{"formula": "NbSi₂", "sg": "P6₂22", "case": "P trapped at a vacancy of Nb, P next to 4 Nb and 9 Si, host Si displaced off the lattice sites", "xc": "RPBE on rescaled r²SCAN geometries", "remark": "not checked against measurements", "vacancy trapping energy of interstitial phosphorus neglecting zero-point energy (positive when trapping is favorable) [eV]": 2.39, "energy released when the vacancy captures an interstitial P atom (positive if exothermic, with r²SCAN zero-point correction) [eV]": 2.41}